DFT results

We ran r2SCAN+D3(BJ)-ATM on a sheet of rhombohedral sodium hexachlorozirconate(IV) in R-3, No. 148 (thickness of 2 layers) and found that its cleaving energy is 0.15 J m⁻².

We ran DFT (LDA) on a substitutional Zr impurity at the Y site (site 1 of 2) in rhombohedral Y3Sc4N7 in R-3m, No. 166 (substitution level 1/9) and found that its calculated energy separation between the highest filled and lowest empty states is 0.000 eV.

When a substitutional Ir impurity at the Nb site in C15 NbCo2 in Fd-3m, No. 227 (substitution level 1/8) is calculated with OFR2 (remark: doubtful: it includes the strain energy of another functional's geometry), the ΔE_sub is -0.55 eV.

When FeBi2F8 in C2/m is calculated with r2SCAN+rVV10, the highest spin magnetic moment among all atomic sites is 3.558 μB.

When a substitutional Mn impurity at the Rh site in tetragonal TiRhPtZn in I-4m2, No. 119 (Mn doping level: 20%) is calculated with PBEsol+DMFT, the largest persistent d-electron local moment in the paramagnet is 2.930 μB and the maximum short-time (τ = 0) d-shell moment is 3.183 μB.

We ran DFT-PBEsol on rhombohedral ZrSeH2 in R3m, No. 160 and found that its volume per atom is 11.9 Å³/atom.

We ran MS0 on monoclinic CsAuSe2S in C2/c, No. 15 (remark: doubtful: it includes the strain energy of another functional's geometry) and found that its E_form is -0.54 eV per atom.

We ran DFT-HSE06 on triclinic Al3Ga3N5P in P1, No. 1 and found that its median photon energy of the optical transitions is 8.271 eV and its ΔH_mix relative to Al6N5P (R3) and Ga6N5P (R3) is -6.235 meV atom⁻¹.

When PuOI in P4/nmm is calculated with DFT-HSE06, the highest spin magnetic moment among all atomic sites is 4.336 μB.

When the (11-20) face of trigonal Al2AsSb in P3m1, No. 156 (thickness t = 10.4 Å) is calculated with DFT-PBEsol, the γ_surf is 0.56 J m⁻².

When TcSi in P213 is calculated with optB86b-vdW, the electronic density of states near the Fermi level (within about 0.4 eV) is 0.694 states/eV per atom.

We ran DFT-r2SCAN on the (1 0 0) face of orthorhombic Cu2GeSe2Te in Imm2, No. 44 (thickness t = 6.1 Å) and found that its electronic density of states near the Fermi level (within about 0.2 eV) is 0.500 states/eV per atom.

We ran DFT-r2SCAN on the (10-10) face of hexagonal TiRuP in P-62m, No. 189 (thickness t = 16.1 Å) and found that its electronic density of states near the Fermi level (within about 0.2 eV) is 0.674 states/eV per atom.

When the (0 1 0) face of monoclinic KGeF2Cl in P2_1/m, No. 11 (thickness t = 11.7 Å) is calculated with HISS, the EA is 1.92 eV.

When a neutral missing Pt atom in orthorhombic Cs2PtSSe in Imm2, No. 44 (cell size N_atoms = 35) is calculated with DFT-PBEsol (remark: doubtful: the moment doesn't fit the electron count, so bands are partly filled on this k-mesh), the calculated largest spacing between adjacent energy levels near the Fermi level is 1.161 eV and the calculated energy separation between the highest filled and lowest empty states is 0.000 eV.

When a substitutional Rh impurity at the Co site in tetragonal Fe2CoPt2Ni3 in P4mm, No. 99 (substitution level 1/4) is calculated with DFT-PBEsol, the unit-cell parameter a is 3.696 angstrom, the c lattice constant is 7.081 angstrom, the ⟨d⟩ from the doped site to its 12 NNs is 2.614 angstrom and the change in average atomic volume is 0.918 %.